Calculated properties

crystal  symmetry  system  method  result
strontium titanium tin oxide Sr₂TiSnO₆  I4/m  +1.5% uniaxial strain along [001]  PBEsol  calculated band gap 3.00 eV
tetragonal lanthanum vanadate  I4₁/amd  +3% biaxial strain in the (100) plane, other dimensions held  r2SCAN  energy relative to the unstrained cell 23.95 meV/atom; mean in-plane stress, positive in tension 8.062 GPa
sodium copper oxide NaCuO  I4/mmm  -4.5% biaxial strain in the (100) plane, other dimensions held  PBE  hole mass (harmonic mean over directions) 3.334 m_e; energy relative to the unstrained cell 23.83 meV/atom; mean in-plane stress, positive in tension -5.812 GPa
WPd2NiSi2  P3m1  -  PET-OMat-S (machine-learned potential)  elastic constant C44 19.14 GPa; Poisson's ratio (Hill average) 0.439; longitudinal speed of sound in a polycrystal 4.528 km/s; transverse speed of sound in a polycrystal 1.493 km/s; elastic Debye temperature 211.3 K